DFT results

Al4Ga3As2Sb5 (P1), Ge substitutional on Al (GeAl) (site 3 of 4), 1/8 substitution
functional: PET-MAD-S 1.6 (machine-learned potential)
substitution energy: 0.96 eV

Sn2Ge2S3Se5, 2D form
functional: rev-vdW-DF2
remark: doubtful
ionization potential: 6.25 eV

Ga2ScLa (Fm-3m)
functional: HSE
density of states within about 0.4 eV of the Fermi level: 0.389 states/eV per atom

Al4B4P2Sb5As (P1)
functional: r²SCAN
mean distance from Sb to its 4 nearest neighbours: 2.470 Å